Computed values

DFT-r2SCAN predicts that tetragonal calcium manganese rhodium arsenide CaMnRhAs₂ in I-4m2 has an electrons per atom (filled shells, Mn 3d) of 5.6, a band centre from the Fermi level (filled shells, Mn 3d) of -3.16 eV, an electrons per atom (filled shells, Rh 4d) of 8.4, a band centre from the Fermi level (filled shells, Rh 4d) of -2.91 eV, an electrons per atom (filled shells, As 4s) of 1.7 and a band centre from the Fermi level (filled shells, As 4s) of -11.80 eV. DFT-r2SCAN gives In2Ga17 in R-3m an electrons per atom (filled shells, In 5s) of 1.2, a band centre from the Fermi level (filled shells, In 5s) of -4.03 eV, an electrons per atom (filled shells, In 5p) of 1.4, a band centre from the Fermi level (filled shells, In 5p) of -4.65 eV, an electrons per atom (filled shells, Ga 4s) of 1.2 and a band centre from the Fermi level (filled shells, Ga 4s) of -5.60 eV. r2SCAN+U predicts that CuAg$_6$F$_8$ in C2/m, no. 12 has an electrons per atom (filled shells, Ag 4d) of 9.9, a band centre from the valence band top (filled shells, Ag 4d) of -1.25 eV, an electrons per atom (filled shells, Cu 3d) of 9.1, a band centre from the valence band top (filled shells, Cu 3d) of -3.77 eV, an electrons per atom (filled shells, F 2p) of 5.7 and a band centre from the valence band top (filled shells, F 2p) of -3.73 eV. DFT-r2SCAN gives AlZnMgLa in F$\bar{4}$3m, no. 216 an electrons per atom (filled shells, La 5d) of 3.1, a band centre from the Fermi level (filled shells, La 5d) of -2.41 eV, an electrons per atom (filled shells, La 4f) of 0.2, a band centre from the Fermi level (filled shells, La 4f) of -1.08 eV, an electrons per atom (filled shells, Zn 3d) of 9.9 and a band centre from the Fermi level (filled shells, Zn 3d) of -7.55 eV. r2SCAN+rVV10 predicts that AuClF$_2$ in Pnna, no. 52 has an electrons per atom (filled shells, Au 5d) of 8.8, a band centre from the valence band top (filled shells, Au 5d) of -3.23 eV, an electrons per atom (filled shells, Cl 3p) of 5.1, a band centre from the valence band top (filled shells, Cl 3p) of -2.96 eV, an electrons per atom (filled shells, F 2p) of 5.5 and a band centre from the valence band top (filled shells, F 2p) of -2.23 eV. DFT-r2SCAN predicts that Y5Sn3Se in P63/mcm has an electrons per atom (filled shells, Se 4p) of 4.5 and a band centre from the Fermi level (filled shells, Se 4p) of -4.57 eV. r2SCAN+rVV10 predicts that SnPbKBr$_6$ in P$\bar{3}$1c, no. 163 has an electrons per atom (filled shells, K 3p) of 6.0, a band centre from the valence band top (filled shells, K 3p) of -13.29 eV, an electrons per atom (filled shells, Pb 6s) of 2.0, a band centre from the valence band top (filled shells, Pb 6s) of -7.30 eV, an electrons per atom (filled shells, Pb 6p) of 1.3 and an electrons per atom (filled shells, Sn 5s) of 1.6. DFT-r2SCAN gives InRbH$_4$ in I4$_1$/a, no. 88 an electrons per atom (filled shells, H 1s) of 1.2 and a band centre from the valence band top (filled shells, H 1s) of -1.44 eV. DFT-r2SCAN predicts that Sn$_3$Ni$_{12}$Nb in P4/mmm, no. 123 has an electrons per atom (filled shells, Nb 4d) of 4.3, a band centre from the Fermi level (filled shells, Nb 4d) of -3.73 eV, an electrons per atom (filled shells, Ni 3d) of 8.9, a band centre from the Fermi level (filled shells, Ni 3d) of -2.10 eV, an electrons per atom (filled shells, Sn 5s) of 1.5 and a band centre from the Fermi level (filled shells, Sn 5s) of -8.79 eV. DFT-r2SCAN predicts that YPt2CuSi2 in P-3m1 has an electrons per atom (filled shells, Y 4d) of 2.1, a band centre from the Fermi level (filled shells, Y 4d) of -2.97 eV, an electrons per atom (filled shells, Pt 5d) of 9.0, a band centre from the Fermi level (filled shells, Pt 5d) of -4.54 eV, an electrons per atom (filled shells, Cu 3d) of 9.7 and a band centre from the Fermi level (filled shells, Cu 3d) of -3.42 eV. DFT-r2SCAN gives Bi$_2$IrSc$_5$ in Pnma, no. 62 an electrons per atom (filled shells, Bi 6p) of 4.0 and a band centre from the Fermi level (filled shells, Bi 6p) of -3.14 eV. DFT-r2SCAN gives Ta$_2$SrBa$_3$O$_9$ in P6$_3$/mmc, no. 194 an electrons per atom (filled shells, Ba 5p) of 5.9, a band centre from the valence band top (filled shells, Ba 5p) of -11.07 eV, an electrons per atom (filled shells, Ta 5d) of 2.5, a band centre from the valence band top (filled shells, Ta 5d) of -3.18 eV, an electrons per atom (filled shells, O 2p) of 5.1 and a band centre from the valence band top (filled shells, O 2p) of -1.79 eV.